Calculated properties

Within HSE06 hybrid DFT, Crᵢ in Aurivillius-phase strontium bismuth tantalate (Cmc2₁) (chemical potentials referenced to the elemental phases) (remark: a lower state may be missing; an unsure finite-size correction; a hybrid suits this metal reservoir poorly; not checked against measurements) is found to have a formation energy in the +6 charge state with the Fermi level at the valence band maximum of -11.90 eV. Within LAK ΔSCF on r²SCAN geometries, a Ga atom (neighbours O at 1.90, 1.98, 2.04 and 2.04 Å; H at 1.57 Å; nearest metal Ga at 3.12 Å; 1.57 Å from the defect) at an O vacancy holding two H (charge 0; as two H on metals; the missing O was bonded to 1 In and 2 Ga; nearest metals Ga at 2.0 Å, Ga at 2.2 Å, In at 2.3 Å, Ga at 2.8 Å and Ga at 3.5 Å) in amorphous ternary oxide containing indium and gallium in a mole ratio of 1 to 2 (remark: not checked against measurements; a learned potential made the glass) is found to have a Ga 2p BE shift vs. mean Ga BE of the defect-free film of -0.56 eV. the vapor-phase ligand metathesis of B(CH₂CH₃)(CH₃)₂ with Zn(C₂H₅)₂ giving B(CH₂CH₃)₂(CH₃) and Zn(C₂H₅)(CH₃) was studied in PW6B95-D3(BJ)//ωB97X-D3(BJ) (remark: not checked against measurements), where its enthalpy of the singlet transition state for step 1 of 2 relative to the separated reactants at 298 K equals 10.8 kJ mol⁻¹. An In atom (neighbours O at 2.03, 2.04, 2.11, 2.24 and 2.44 Å; nearest metal In at 3.00 Å; 3.77 Å from the defect) at an O vacancy holding one H (charge 0; as H on metal; the missing O was bonded to 4 In; nearest metals In at 1.8 Å, In at 2.4 Å, In at 2.7 Å, In at 2.7 Å and Zn at 3.4 Å) in amorphous ternary oxide containing indium and zinc in a mole ratio of 5 to 1 was studied in LAK on r²SCAN geometries (remark: not checked against measurements; a learned potential made the glass; it may ionize in a larger cell; the isotropic part lacks core polarization; this form is never the stable one in HSE06), where its a_iso(¹¹⁵In) equals 5.4 MHz, its smallest-magnitude principal value of the ¹¹⁵In hyperfine tensor equals -4.9 MHz, its principal ¹¹⁵In hyperfine coupling constant of intermediate magnitude equals -8.4 MHz and its ¹¹⁵In A-tensor principal value (largest by absolute value) equals 29.6 MHz. Within LAK on r²SCAN geometries, an In atom (bonded to 6 O; 3.75 Å from the defect) at an O vacancy with one H 2.2 Å away (charge -1; as H on metal; the missing O was bonded to 4 In; the metals nearest to the vacant site are In at 1.8 Å, In at 2.0 Å, In at 2.4 Å, In at 2.6 Å and In at 3.7 Å) in amorphous oxide with a metal composition of In:Ga:Zn = 3:1:1 (remark: such values missed their lab check, which had only other elements; a learned potential made the glass; it may ionize in a larger cell; metals trap two of the electrons, and in HSE06 such forms are almost never as stable as charge +1) is found to have a C_Q(¹¹⁵In) of 234 MHz. Hᵢ in 2H-tungsten disulfide (P6₃/mmc) (M_tot = 0 μ_B at q = +1, M_tot = 1 μ_B at q = 0, metastable state at q = +1) was studied in HISS (remark: from an extrapolated curve; such values missed their lab check), where its reorganisation energy λ for q = 0, starting at the q = +1 equilibrium geometry equals 0.73 eV. Within HSE06 hybrid DFT, the (S_{Si} + Ge_{Si}) complex in silicon-I (spin state with total moment 1 μB for defect charge +1 and 0 μB for defect charge 0) (remark: such values missed their lab check) is found to have a reorganisation energy λ for q = +1, starting at the q = 0 equilibrium geometry of 0.04 eV, an electron–phonon coupling strength (Huang–Rhys factor) in charge state +1, from the geometry of charge state 0 of 1.8, an effective mode energy in charge state +1, one-dimensional +1/0 configuration coordinate of 21 meV, a reorganisation energy λ for q = 0, starting at the q = +1 equilibrium geometry of 0.03 eV, an electron–phonon coupling strength (Huang–Rhys factor) in charge state 0, from the geometry of charge state +1 of 1.9 and an effective mode energy in charge state 0, one-dimensional +1/0 configuration coordinate of 18 meV. the reaction Co(iPr-amd)2* + H* → Co(iPr-amd)* + HiPr-amd* on Co/Si-terminated CoSi2(110) (HiPr-amd: N,N'-diisopropylacetamidine, iPr-amd: N,N'-diisopropylacetamidinate) was studied in RPBE//rev-vdW-DF2 (remark: the saddle is only one stage's, and another may be higher; the barrier may be far too high, as the path may not begin at the reactant's lowest pose; DFT didn't follow the whole path), where its reaction barrier referenced to the separately adsorbed reactants equals 0.63 eV. Within RPBE//rev-vdW-DF2, the reaction CH3CH2OH* → CH3CH2O* + H* on Rh(111) precovered with 3.0 CH2CHCH2 per nm² (1.01 nm² cell) (remark: not checked against measurements) is found to have a surface reaction energy ΔE, each adsorbate in its own cell of 0.30 eV. Within PBEsol on HSE06 geometries, a C vacancy (charge -2; 3.7 Å into the 4H-SiC from the interface; nearest its centre are Si at 1.3 Å, Si at 1.8 Å and Si at 1.9 Å) in a stack of SiO2 on 4H-SiC(1-100) (remark: atoms' shifts narrowly missed their lab check; one small model of the interface) is found to have a defect-induced Si 2p BE shift in the initial-state approximation (one atom, 1.3 Å from the defect center) of -0.81 eV, a defect-induced Si 2p BE shift in the initial-state approximation (one atom, 1.8 Å from the defect center) of -1.24 eV, a defect-induced Si 2p BE shift without final-state effects (one atom 1.9 Å from the defect center, lower signed value of the 2 site types there) of -1.48 eV, a defect-induced chemical shift of the silicon 2p binding energy (initial state, one atom, higher-valued of 2 environments at 1.9 Å from the defect centre) of -1.29 eV, a change in C 1s binding energy on introducing the defect (initial-state model, 2-atom average for the lower-valued of 2 kinds of site 3.0 Å from the defect centre) of -0.97 eV and an initial-state contribution to the defect-induced C 1s binding-energy shift ΔE_B, averaged over 2 atoms 3.0 Å from the defect center (algebraically higher of 2 distinct shifts at that distance) of -0.54 eV. thermal ALD of W on W(110) from W(C6H6)2, then CH3CH(CH3)OH (doses: 10 Pa for 2 s then 100 Pa for 10 s, with 5 s purges) was studied in a mean-field microkinetic model on r²SCAN+rVV10//rev-vdW-DF2 (worse than guessing on published processes) (remark: this model missed its lab check; the model has no sink for the precursor's carbon, so any that stays limits growth; no growth of W, with solid WC favoured; that may be false, as this functional puts deposition too far uphill; the lack of growth may be false, as a ligand can't leave in the model), where its net number of W atoms deposited per unit area per cycle at 100 °C equals 0.00 atoms/nm². the antipolar Pbca phase of ZrO₂ with 3.12% cation-site La and 1.56% anion-site Cl substitution (σ = 0, single SQS configuration, Zr₃₁LaO₆₃Cl) was studied in r²SCAN+rVV10, where its crystal volume per cation-sublattice site equals 34.27 Å³.